First-principles data

reaction RuCp2* → Ru(Cp)* + (Cp)* on Ru(0001) precovered with 7.5 CO per nm², lateral cell area: 1.59 nm² by harmonic transition-state theory on RPBE//rev-vdW-DF2 (remark: any barrier to entering the layer is left out; DFT didn't follow the whole path; may be too fast, as any rise to the separated fragments isn't counted) => log10 of the probability of reaction per impinging gas molecule at 300 °C, provided the layer does not block it -25.0